Calculated properties

1. CuBe2InTe4 (space group No. 82): a learned potential, harmonic, on a structure that the potential relaxed and DFT didn't lowest Γ-point optical phonon frequency from a machine-learned potential (negative if imaginary) 61 cm^-1, ω_max(Γ) (MLIP, no LO-TO splitting) 493 cm^-1, lowest phonon frequency at cell-doubling wavevectors from a machine-learning potential (negative if imaginary) 47 cm^-1, MLIP minimum phonon frequency ω_min (negative if imaginary, otherwise 0) 0 cm^-1, maximum phonon frequency (machine-learning potential) 499 cm^-1, mean phonon frequency ⟨ω⟩ (MLIP) 201 cm^-1